r²SCAN+rVV10 predicts that a single Pt atom adsorbed on a suspended 2H-MoSe<sub>2</sub> monolayer (remark: not checked against measurements) has a binding energy of the free neutral atom to the sheet (positive if bound) of 2.99 eV. HSE06 hybrid DFT predicts that O_ad on free-standing ML 2H-WSe<sub>2</sub> at 4% tensile biaxial strain (remark: the same atoms are lower as another defect; not checked against measurements) has a binding energy of the free neutral atom to the sheet (positive if bound) of 2.16 eV.